Simulation summary

compound	space group	case	method	remark	pair binding energy for Fermi level at the host's own trapped hole's level (positive means attraction) [eV]
monoclinic HfO2	P21/c	S on O's site next to Y on Hf's site	HSE06	S_O–Y_Hf(+7) may not be converged; S_O(+8) may not be converged; the host may rearrange around Y_Hf(+1); a level of S_O–Y_Hf may be missing	1.26